Simulation summary

With scalar-relativistic r2SCAN, we obtain for an isolated pair of neutral Cr and Hg atoms (lowest electronic state found, spin-unrestricted) an expectation value of the total spin-squared operator S² at r = 0.7 Å of 2.03, an expectation value of the total spin-squared operator S² at r = 0.8 Å of 2.03, an expectation value of the total spin-squared operator S² at r = 0.9 Å of 2.02, an expectation value of the total spin-squared operator S² at r = 1 Å of 2.02, an expectation value of the total spin-squared operator S² at r = 1.1 Å of 2.02 and an expectation value of the total spin-squared operator S² at r = 1.2 Å of 6.01.
Calculations on an isolated neutral He–Kr atom pair (lowest electronic state found, spin-unrestricted) with scalar-relativistic r2SCAN yield an expectation value of the total spin-squared operator S² at r = 0.3 Å of 0.00, an expectation value of the total spin-squared operator S² at r = 0.35 Å of 0.00, an expectation value of the total spin-squared operator S² at r = 0.4 Å of 0.00, an expectation value of the total spin-squared operator S² at r = 0.45 Å of 0.00, an expectation value of the total spin-squared operator S² at r = 0.5 Å of 0.00 and an expectation value of the total spin-squared operator S² at r = 0.6 Å of 0.00.
Calculations on an isolated pair of neutral Sr and Lu atoms (lowest electronic state found, spin-unrestricted) with scalar-relativistic r2SCAN yield an expectation value of the total spin-squared operator S² at r = 0.35 Å of 0.76, an expectation value of the total spin-squared operator S² at r = 0.4 Å of 0.76, an expectation value of the total spin-squared operator S² at r = 0.45 Å of 3.75, an expectation value of the total spin-squared operator S² at r = 0.5 Å of 3.75, an expectation value of the total spin-squared operator S² at r = 0.6 Å of 3.75 and an expectation value of the total spin-squared operator S² at r = 0.7 Å of 3.76.
Calculations on an isolated neutral F–Cs atom pair (lowest electronic state found, spin-unrestricted) with scalar-relativistic r2SCAN yield an expectation value of the total spin-squared operator S² at r = 1.1 Å of 0.00, an expectation value of the total spin-squared operator S² at r = 1.2 Å of 0.00, an expectation value of the total spin-squared operator S² at r = 1.3 Å of 0.00, an expectation value of the total spin-squared operator S² at r = 1.4 Å of 0.00, an expectation value of the total spin-squared operator S² at r = 1.5 Å of 0.00 and an expectation value of the total spin-squared operator S² at r = 1.6 Å of 0.00.
With scalar-relativistic r2SCAN, we obtain for an isolated pair of neutral C and Tl atoms (lowest electronic state found, spin-unrestricted) an expectation value of the total spin-squared operator S² at r = 1.8 Å of 3.76 and an expectation value of the total spin-squared operator S² at r = 2 Å of 3.76.
With scalar-relativistic r2SCAN, we obtain for an isolated neutral F–Ga atom pair (lowest electronic state found, spin-unrestricted) an expectation value of the total spin-squared operator S² at r = 1 Å of 0.00, an expectation value of the total spin-squared operator S² at r = 1.1 Å of 0.00, an expectation value of the total spin-squared operator S² at r = 1.2 Å of 0.00, an expectation value of the total spin-squared operator S² at r = 1.3 Å of 0.00, an expectation value of the total spin-squared operator S² at r = 1.4 Å of 0.00 and an expectation value of the total spin-squared operator S² at r = 1.5 Å of 0.00.
With scalar-relativistic r2SCAN, we obtain for an isolated neutral V–Nb atom pair (lowest electronic state found, spin-unrestricted) an expectation value of the total spin-squared operator S² at r = 0.25 Å of 2.02, an expectation value of the total spin-squared operator S² at r = 0.3 Å of 2.02, an expectation value of the total spin-squared operator S² at r = 0.35 Å of 6.01, an expectation value of the total spin-squared operator S² at r = 0.4 Å of 6.01, an expectation value of the total spin-squared operator S² at r = 0.45 Å of 2.01 and an expectation value of the total spin-squared operator S² at r = 0.5 Å of 0.00.
With scalar-relativistic r2SCAN, we obtain for an isolated pair of neutral Sb and Re atoms (lowest electronic state found, spin-unrestricted) an expectation value of the total spin-squared operator S² at r = 0.4 Å of 2.01, an expectation value of the total spin-squared operator S² at r = 0.45 Å of 1.15, an expectation value of the total spin-squared operator S² at r = 0.5 Å of 2.00, an expectation value of the total spin-squared operator S² at r = 0.6 Å of 0.00, an expectation value of the total spin-squared operator S² at r = 0.7 Å of 0.00 and an expectation value of the total spin-squared operator S² at r = 0.8 Å of 0.00.
Calculations on an isolated pair of neutral Ar and Hg atoms (lowest electronic state found, spin-unrestricted) with scalar-relativistic r2SCAN yield an expectation value of the total spin-squared operator S² at r = 0.3 Å of 2.01, an expectation value of the total spin-squared operator S² at r = 0.35 Å of 2.01, an expectation value of the total spin-squared operator S² at r = 0.4 Å of 2.01, an expectation value of the total spin-squared operator S² at r = 0.45 Å of 2.03, an expectation value of the total spin-squared operator S² at r = 0.5 Å of 2.01 and an expectation value of the total spin-squared operator S² at r = 0.6 Å of 2.00.
With scalar-relativistic r2SCAN, we obtain for an isolated neutral Ag–Ba atom pair (lowest electronic state found, spin-unrestricted) an expectation value of the total spin-squared operator S² at r = 0.35 Å of 0.76, an expectation value of the total spin-squared operator S² at r = 0.4 Å of 0.76, an expectation value of the total spin-squared operator S² at r = 0.45 Å of 0.76, an expectation value of the total spin-squared operator S² at r = 0.5 Å of 3.76, an expectation value of the total spin-squared operator S² at r = 0.6 Å of 4.76 and an expectation value of the total spin-squared operator S² at r = 0.7 Å of 3.76.
Calculations on an isolated neutral Cu–Br atom pair (lowest electronic state found, spin-unrestricted) with scalar-relativistic r2SCAN yield an expectation value of the total spin-squared operator S² at r = 0.6 Å of 0.00, an expectation value of the total spin-squared operator S² at r = 0.7 Å of 2.01, an expectation value of the total spin-squared operator S² at r = 0.8 Å of 0.00, an expectation value of the total spin-squared operator S² at r = 0.9 Å of 0.00, an expectation value of the total spin-squared operator S² at r = 1 Å of 0.00 and an expectation value of the total spin-squared operator S² at r = 1.1 Å of 0.00.
Calculations on an isolated neutral Tc–Ru atom pair (lowest electronic state found, spin-unrestricted) with scalar-relativistic r2SCAN yield an expectation value of the total spin-squared operator S² at r = 1.3 Å of 3.76, an expectation value of the total spin-squared operator S² at r = 1.4 Å of 1.32, an expectation value of the total spin-squared operator S² at r = 1.5 Å of 1.18, an expectation value of the total spin-squared operator S² at r = 1.6 Å of 1.05, an expectation value of the total spin-squared operator S² at r = 1.8 Å of 1.01 and an expectation value of the total spin-squared operator S² at r = 2 Å of 4.01.
With scalar-relativistic r2SCAN, we obtain for an isolated neutral Li–Ni atom pair (lowest electronic state found, spin-unrestricted) an expectation value of the total spin-squared operator S² at r = 0.7 Å of 0.75, an expectation value of the total spin-squared operator S² at r = 0.8 Å of 0.75, an expectation value of the total spin-squared operator S² at r = 0.9 Å of 0.76, an expectation value of the total spin-squared operator S² at r = 1 Å of 0.76, an expectation value of the total spin-squared operator S² at r = 1.1 Å of 0.76 and an expectation value of the total spin-squared operator S² at r = 1.2 Å of 0.76.
Calculations on an isolated neutral As–Pt atom pair (lowest electronic state found, spin-unrestricted) with scalar-relativistic r2SCAN yield an expectation value of the total spin-squared operator S² at r = 0.8 Å of 0.75, an expectation value of the total spin-squared operator S² at r = 0.9 Å of 0.75, an expectation value of the total spin-squared operator S² at r = 1 Å of 3.76, an expectation value of the total spin-squared operator S² at r = 1.1 Å of 3.76, an expectation value of the total spin-squared operator S² at r = 1.2 Å of 0.76 and an expectation value of the total spin-squared operator S² at r = 1.3 Å of 0.76.
With scalar-relativistic r2SCAN, we obtain for an isolated neutral Cl–As atom pair (lowest electronic state found, spin-unrestricted) an expectation value of the total spin-squared operator S² at r = 0.5 Å of 6.01, an expectation value of the total spin-squared operator S² at r = 0.6 Å of 2.01, an expectation value of the total spin-squared operator S² at r = 0.7 Å of 2.01, an expectation value of the total spin-squared operator S² at r = 0.8 Å of 2.01, an expectation value of the total spin-squared operator S² at r = 0.9 Å of 2.01 and an expectation value of the total spin-squared operator S² at r = 1 Å of 2.01.
With scalar-relativistic r2SCAN, we obtain for an isolated neutral Na–Si atom pair (lowest electronic state found, spin-unrestricted) an expectation value of the total spin-squared operator S² at r = 0.35 Å of 0.75, an expectation value of the total spin-squared operator S² at r = 0.4 Å of 0.76, an expectation value of the total spin-squared operator S² at r = 0.45 Å of 0.76, an expectation value of the total spin-squared operator S² at r = 0.5 Å of 0.76, an expectation value of the total spin-squared operator S² at r = 0.6 Å of 0.77 and an expectation value of the total spin-squared operator S² at r = 0.7 Å of 0.76.
Calculations on an isolated neutral N–Sc atom pair (lowest electronic state found, spin-unrestricted) with scalar-relativistic r2SCAN yield an expectation value of the total spin-squared operator S² at r = 0.35 Å of 1.00, an expectation value of the total spin-squared operator S² at r = 0.4 Å of 1.00, an expectation value of the total spin-squared operator S² at r = 0.45 Å of 1.00, an expectation value of the total spin-squared operator S² at r = 0.6 Å of 2.00, an expectation value of the total spin-squared operator S² at r = 0.7 Å of 2.00 and an expectation value of the total spin-squared operator S² at r = 0.8 Å of 0.75.
With scalar-relativistic r2SCAN, we obtain for an isolated neutral B–Cl atom pair (lowest electronic state found, spin-unrestricted) an expectation value of the total spin-squared operator S² at r = 0.3 Å of 2.00, an expectation value of the total spin-squared operator S² at r = 0.35 Å of 2.00, an expectation value of the total spin-squared operator S² at r = 0.4 Å of 2.00, an expectation value of the total spin-squared operator S² at r = 0.45 Å of 2.00, an expectation value of the total spin-squared operator S² at r = 0.5 Å of 2.00 and an expectation value of the total spin-squared operator S² at r = 0.6 Å of 2.01.
Calculations on an isolated neutral Fe–Pt atom pair (lowest electronic state found, spin-unrestricted) with scalar-relativistic r2SCAN yield an expectation value of the total spin-squared operator S² at r = 0.3 Å of 0.00, an expectation value of the total spin-squared operator S² at r = 0.35 Å of 0.00, an expectation value of the total spin-squared operator S² at r = 0.4 Å of 0.00, an expectation value of the total spin-squared operator S² at r = 0.45 Å of 0.00, an expectation value of the total spin-squared operator S² at r = 0.5 Å of 2.01 and an expectation value of the total spin-squared operator S² at r = 0.6 Å of 2.62.